Q: What does DD-PBE0 give for the N_O defect in a-In-Ga-O (In/Ga = 1/5) (in place of an O atom that was bonded to four Ga atoms at 1.89, 1.93, 2.06 and 2.28 Å) (remark: a learned potential made the glass; not checked against measurements, and a related check on crystals missed; a single hole may be bound too weakly; one site in one model; includes a lasting rearrangement of the glass)?
A: The effective electron correlation energy (U) is 0.26 eV.

Q: What does r2SCAN give for interstitial O in non-crystalline Ga-Zn oxide of metal ratio Ga:Zn = 2:1 (at a site where it rests at charge 0 as a peroxide ion, with O bonded to Ga at 1.89 Å, Zn at 2.10 Å, and O bonded to Ga at 1.95 Å, Zn at 2.16 Å, Zn at 2.22 Å) (remark: a learned potential made the glass; not checked against measurements, and a related check on crystals missed; a single hole may be bound too weakly; one site in one model; includes a lasting rearrangement of the glass)?
A: The effective electron correlation energy (U) is -0.75 eV.

Task: estimate the HSE06 result for the O-site N dopant in a-InGaZnO₄ (site: O, original bonds: O–In 2.05 Å, O–In 2.06 Å, O–In 2.12 Å) (remark: a learned potential made the glass; not checked against measurements, and a related check on crystals missed; a single hole may be bound too weakly; one site in one model; includes a lasting rearrangement of the glass).
Answer: effective electron correlation energy (U) 0.57 eV

Q: What does r2SCAN give for an N vacancy near the interface of Si3N4 on the polar faces of GaN (5.3 Å into the amorphous Si3N4 from interface 2, the N face, (000-1), of GaN against Si3N4, at a site bonded to 3 Si) (remark: one site in one model; includes a wider rearrangement of the stack; the defect moves or rebonds away from this site; the same calculation in HSE06 missed its lab check)?
A: The effective correlation energy U (negative for negative-U behavior), charge state +1 is 0.97 eV and the effective correlation energy U (negative for negative-U behavior), charge state 0 is 0.50 eV.

Task: estimate the DD-PBE0 result for one N atom replacing one O atom in amorphous In-Ga-Zn oxide (In:Ga:Zn atomic ratio 5:1:3) (original local environment of the O site: 2 Zn at 1.99 and 2.12 Å, 2 In at 2.08 and 2.19 Å) (remark: a learned potential made the glass; not checked against measurements, and a related check on crystals missed; a single hole may be bound too weakly; one site in one model; may include the glass's own relaxation).
Answer: effective electron correlation energy (U) -0.16 eV

Q: What does r2SCAN give for the N_O defect in a-In-Ga-O (In/Ga = 2/1) (avg. over sites) (remark: a learned potential made the glass; not checked against measurements, and a related check on crystals missed; a single hole may be bound too weakly)?
A: The effective electron correlation energy (U) is 0.18 eV.

Task: estimate the r2SCAN result for a threefold-coordinated Si atom with three O neighbors and a dangling bond in the vicinity of the nitrided-SiO₂/Si(001) interface (d_int = 5.9 Å (in a-SiO₂, from interface #1)) (remark: one site in one model; the same calculation in HSE06 missed its lab check).
Answer: effective correlation energy U (negative for negative-U behavior), charge state 0 1.73 eV

Q: What does HSE06 (relaxed in HSE06) give for a peroxide defect formed by hole self-trapping (charge state +2) in amorphous In-Ga-Zn-O (In:Ga:Zn = 1:1:2) (on atoms within a few Å of an O site at the VBM, initial O–Zn bond lengths 1.83, 1.91 and 1.92 Å) (remark: a learned potential made the glass; not checked against measurements, and a related check on crystals missed; one site in one model)?
A: The effective electron correlation energy (U) is 0.21 eV.